Calculations on Ba$_3$ScSn$_2$O$_9$ (P-3m1) with DFT (r2SCAN) yield an average net Bader charge per Ba atom of 1.58 e, an average net Bader charge per Sc atom of 2.10 e, an average net Bader charge per Sn atom of 2.57 e and an average net Bader charge per O atom of -1.33 e.
Calculations on Sc$_2$RhCuIn$_4$ (Amm2) with DFT (r2SCAN) yield an average net Bader charge per Sc atom of 1.53 e, an average net Bader charge per Rh atom of -1.38 e, an average net Bader charge per Cu atom of -0.83 e and an average net Bader charge per In atom of -0.21 e.
Calculations on Y2ON (C2/c) with DFT (r2SCAN) yield an average net Bader charge per Y atom of 1.82 e, an average net Bader charge per O atom of -1.57 e and an average net Bader charge per N atom of -2.07 e.
Calculations on RhPtSn$_4$ (P4/mmm) with DFT (r2SCAN) yield an average net Bader charge per Rh atom of -0.97 e, an average net Bader charge per Pt atom of -1.32 e and an average net Bader charge per Sn atom of 0.57 e.
With DFT (r2SCAN), we obtain for Ti$_4$WPd$_3$ (P4/mmm) an average net Bader charge per Ti atom of 1.32 e, an average net Bader charge per W atom of -1.26 e and an average net Bader charge per Pd atom of -1.34 e.
With r2SCAN+rVV10, we obtain for C$_5$H$_5$Br$_3$GaN (P2$_1$/c) an average net Bader charge per N atom of -1.41 e, an average net Bader charge per H atom of 0.11 e, an average net Bader charge per Ga atom of 1.49 e, an average net Bader charge per C atom of 0.20 e and an average net Bader charge per Br atom of -0.54 e.
With DFT (r2SCAN), we obtain for SrCaAgZn (F-43m) an average net Bader charge per Sr atom of 1.26 e, an average net Bader charge per Ca atom of 1.31 e, an average net Bader charge per Ag atom of -1.39 e and an average net Bader charge per Zn atom of -1.17 e.
With r2SCAN+rVV10, we obtain for C$_8$H$_6$N$_2$O (P2$_1$/c) an average net Bader charge per C atom of 0.24 e, an average net Bader charge per H atom of 0.16 e, an average net Bader charge per O atom of -1.24 e and an average net Bader charge per N atom of -0.80 e.
Calculations on TaVB$_2$ (Amm2) with DFT (r2SCAN) yield an average net Bader charge per Ta atom of 1.18 e, an average net Bader charge per V atom of 1.04 e and an average net Bader charge per B atom of -1.11 e.
With r2SCAN+rVV10, we obtain for NaCuPuTeSe$_2$ (P2$_1$/m) an average net Bader charge per Na atom of 0.87 e, an average net Bader charge per Cu atom of 0.21 e, an average net Bader charge per Pu atom of 1.74 e, an average net Bader charge per Te atom of -0.59 e and an average net Bader charge per Se atom of -1.11 e.
With DFT (r2SCAN), we obtain for LiCe$_2$CuO$_2$Te$_2$ (P-4m2) an average net Bader charge per Li atom of 0.87 e, an average net Bader charge per Ce atom of 2.00 e, an average net Bader charge per Cu atom of 0.14 e, an average net Bader charge per O atom of -1.34 e and an average net Bader charge per Te atom of -1.16 e.
Calculations on ZnNi$_2$WO$_6$ (R3) with r2SCAN+U yield an average net Bader charge per Zn atom of 1.39 e, an average net Bader charge per Ni atom of 1.35 e, an average net Bader charge per W atom of 3.18 e and an average net Bader charge per O atom of -1.21 e.